Calculated properties

1. V3CN2 (space group P-3m1), neutral C vacancy, 24-atom cell: PBE average outward displacement of the defect's nearest neighbors 0.093 Å, maximum host-atom displacement 0.107 Å
2. hexagonal SnC (space group P63mc, No. 186), neutral C vacancy defect (Vac_C) (site 2 of 2), 32-atom host supercell: PBEsol average outward displacement of the defect's nearest neighbors -0.064 Å, maximum host-atom displacement 0.117 Å
3. B6P5N (space group Cm), neutral B vacancy (site 2 of 4), 36-atom cell: r2SCAN (remark: doubtful: the result may have an error that comes from the set-up or the analysis) average outward displacement of the defect's nearest neighbors 0.337 Å
4. orthorhombic RuPt2 (space group Immm, No. 71), neutral Pt vacancy defect (Vac_Pt), 27-atom host supercell: PBE average outward displacement of the defect's nearest neighbors -0.070 Å, maximum host-atom displacement 0.118 Å